Q: What does DFT-r2SCAN give for tetragonal TaVS$_5$ in I4mm (under 3 GPa pressure)?
A: The density of states within about 0.2 eV of the Fermi level is 0.503 states/eV per atom.

Task: estimate the WC result for trigonal FeNi$_5$ in P$\bar{3}$m1 (under 6 GPa pressure).
Answer: density of states within about 0.2 eV of the Fermi level 1.338 states/eV per atom, spin polarisation near the Fermi level -74.09 % and largest spin moment on one atom 2.572 μB